Calculated properties

rhombohedral potassium niobate
functional: the study of doping limits (r2SCAN, against HSE06's band edges)
E_pin(p-type) − E_VBM: 1.15 eV
n-type doping limit below the CBM: -0.94 eV

Ga2SeS (Pnma)
functional: the study of doping limits (r2SCAN+rVV10, against HSE06's band edges)
E_pin(p-type) − E_VBM: -0.40 eV

Ga3ZnON3 (Pmn21)
functional: the study of doping limits (r2SCAN, against HSE06's band edges)
E_pin(p-type) − E_VBM: 1.87 eV
n-type doping limit below the CBM: -0.20 eV

SnRhCuS4 (P4122)
functional: the study of doping limits (r2SCAN+rVV10, against HSE06's band edges)
E_pin(p-type) − E_VBM: -0.09 eV
n-type doping limit below the CBM: 0.20 eV

Ga5As3Te3 (Pc)
functional: the study of doping limits (r2SCAN, against HSE06's band edges)
E_pin(p-type) − E_VBM: -0.45 eV
n-type doping limit below the CBM: 0.02 eV
lesser of the p-type doping limit above E_V and the n-type doping limit below E_C: -0.45 eV

In2BeGeN4 (Pmn21)
functional: the study of doping limits (r2SCAN+rVV10, against HSE06's band edges)
E_pin(p-type) − E_VBM: 1.25 eV
n-type doping limit below the CBM: -0.99 eV

ZnBa3O4 (Pnma)
functional: the study of doping limits (r2SCAN, against HSE06's band edges)
E_pin(p-type) − E_VBM: 0.65 eV
n-type doping limit below the CBM: 1.83 eV

CdAg2SiTe4 (I-4)
functional: the study of doping limits (r2SCAN, against HSE06's band edges)
E_pin(p-type) − E_VBM: 0.16 eV
n-type doping limit below the CBM: 0.73 eV
lesser of the p-type doping limit above E_V and the n-type doping limit below E_C: 0.16 eV

Cd3BeSe4 (I-42m)
functional: the study of doping limits (r2SCAN, against HSE06's band edges)
E_pin(p-type) − E_VBM: -0.21 eV
n-type doping limit below the CBM: -0.49 eV

Y2CaO4 (Pnma)
functional: the study of doping limits (r2SCAN, against HSE06's band edges)
E_pin(p-type) − E_VBM: 1.60 eV
n-type doping limit below the CBM: 0.41 eV

Bi3InSe6 (Pm)
functional: the study of doping limits (r2SCAN+rVV10, against HSE06's band edges)
E_pin(p-type) − E_VBM: -0.01 eV
n-type doping limit below the CBM: 0.01 eV
higher of the two doping limits, each measured into the gap from its band edge: 0.01 eV

GaMg2AgS4 (Pmn21)
functional: the study of doping limits (r2SCAN, against HSE06's band edges)
E_pin(p-type) − E_VBM: 0.91 eV
n-type doping limit below the CBM: 0.901 eV